Simulation summary

Within r2SCAN meta-GGA, InBNSb (space group P3m1, no. 156) (+1.2% biaxial strain in the (0001) plane) is found to have a V/N of 17.8 Å^3/atom.
MgZn2S3 (space group P3m1, no. 156) was studied in SevenNet-l3i5 (machine-learned potential), where its Voigt–Reuss–Hill shear modulus equals 24.95 GPa, its VRH-averaged elastic modulus E equals 66.33 GPa, its C11 equals 104.5 GPa, its C12 equals 47.03 GPa, its C13 equals 41.28 GPa and its C33 equals 114.0 GPa.
CrAl5 (space group R-3c) was studied in PET-OMat-S (machine-learned potential) (remark: without LO-TO splitting), where its highest optical phonon frequency at Γ equals 401 cm^-1.
Sn4S7Se (space group P3m1, no. 156) was studied in rev-vdW-DF2, where its average electron effective mass equals 0.35 m_e.